At the HSE06 level, Ge dangling bond back-bonded to two Ge and one O near the HfO2/Ge(001) interface (0.4 Å into the Ge from interface 2, the lower (001) face of Ge against HfO2, total charge 0, reaction: Ge-H + H′2 → Ge-H′ + HH′) (remark: one path at one site in one model; an end point may not be fully relaxed; the climb out of an intermediate well exceeds this barrier; more than one step, with one saddle converged; not checked against measurements) shows a barrier height for the reverse reaction of 0.54 eV.